Calculated properties

When the reaction O-H* + O-TiF3* → (O)2TiF2* + HF (later ligand exchange; following O-H* + TiF4 → O-TiF3* + HF; the grafted Ti is bonded to one O and one OH of the surface) on hydroxylated anatase TiO₂(001) surface with a terminal OH density of 4.7 nm⁻² (1.28 nm² surface cell) is calculated with r2SCAN+rVV10, the d(H–F) at the TS (bond formed) is 1.13 angstrom, the R(O-H) in the transition-state geometry, bond broken is 1.24 angstrom, the R(Ti-F) in the transition-state geometry, bond broken is 2.07 angstrom and the lower bound on the magnitude of the imaginary frequency at the transition state is 644 cm-1.